Calculated properties

Formula, Space group, System, Theory, Result
CrVO3, R3c, +4.5% shear strain between [1-100] and [11-20], DFT-PBE, average distance from each atom to its closest neighbor 1.959 Å; shortest center-to-vertex distance in the Cr coordination polyhedron 1.960 Å; maximum distance from Cr to its first-shell neighbors 2.049 Å
Ga4InAsSb4, No. 160, +1% biaxial (11-20) strain at constant perpendicular cell length, DFT-PBE, average distance from each atom to its closest neighbor 2.671 Å; shortest center-to-vertex distance in the Ga coordination polyhedron 2.516 Å; maximum distance from Ga to its first-shell neighbors 2.717 Å
ZrRuN2, P4/mmm, on the lattice of ZrCrN2, DFT-PBEsol, average distance from each atom to its closest neighbor 2.177 Å; mean distance between the ruthenium site and the 6 closest atoms 2.192 Å
InCl3, -, sheet, DFT-PBE, average distance from each atom to its closest neighbor 2.558 Å; height difference Δz between the highest and lowest atoms 2.925 Å; unit-cell parameter a 6.552 Å; mean distance between the indium site and the 6 closest atoms 2.558 Å